Computed values

[hybrid DFT (HSE06)] ordered Ga0.5Al0.5As [P3m1, no. 156], +1.5% (0001) biaxial strain, out-of-plane dimension fixed: calculated E_g (direct) = 1.381 eV